Ga$_{3}$PAs$_{2}$ (P3m1, #156); DFT (LDA); lowest optical-branch frequency at the BZ center (negative for an imaginary mode) 55.38 cm⁻¹
CoPtSi$_{2}$ (Pmn2$_{1}$, #31); SevenNet-l3i5 (machine-learned potential); lowest optical-branch frequency at the BZ center (negative for an imaginary mode) 51.47 cm⁻¹
Ti$_{2}$MnOs (Fm$\bar{3}$m, #225); DFT-PBE; lowest optical-branch frequency at the BZ center (negative for an imaginary mode) 199.9 cm⁻¹
hexagonal diamond Si (P63/mmc); DFT-PBEsol; lowest optical-branch frequency at the BZ center (negative for an imaginary mode) 93.29 cm⁻¹